Computed values

| Formula | Space group | Theory | n-type pinning energy below the CBM [eV] |
|---|---|---|---|
| NaCSO3F3 | R-3 | the study of doping limits (r2SCAN+rVV10, against HSE06's band edges) | 4.84 |